Compound	Space group	Case	Theory	Result	measured
YSc2N3	C2/m	-0.5% biaxial strain in the (100) plane	DFT (PBE)	lattice constant a 17.11 Å; lattice constant b 3.271 Å; lattice constant c 5.668 Å; density 4.901 g/cm³; mean distance to the nearest neighbour 2.285 Å; shortest distance from Sc to its first shell of neighbours 2.268 Å	-
HfSiO4	P-6m2, #187	-	DFT (PBEsol)	lattice constant a 5.811 Å; lattice constant c 9.415 Å; density 3.264 g/cm³; mean distance to the nearest neighbour 1.698 Å; shortest distance from Hf to its first shell of neighbours 1.925 Å; longest distance from Hf to its first shell of neighbours 1.930 Å	HfSiO4 (hafnon, I41/amd): density 6.97 g/cm³ (calculated from X-ray cell, synthetic)
SrCaSTe	R3m	+2% uniaxial strain along [0001]	DFT (PBE)	lattice constant a 4.360 Å; lattice constant c 22.15 Å; density 3.925 g/cm³; mean distance to the nearest neighbour 3.047 Å; shortest distance from S to its first shell of neighbours 2.981 Å; longest distance from S to its first shell of neighbours 3.061 Å	-
Cu2AuCl3	P-3m1, #164	-	DFT (PBEsol)	lattice constant a 3.386 Å; lattice constant c 10.26 Å; density 7.017 g/cm³; mean distance to the nearest neighbour 2.495 Å	-